Simulation summary

Formula & Space group & Theory & Bulk modulus K [GPa] \\
\hline
Bi4SnS4 & C2/m & PET-OMat-S (machine-learned potential) & 28 \\
Pb2HfS4 & Pbam & DFT (PBEsol) & 48 \\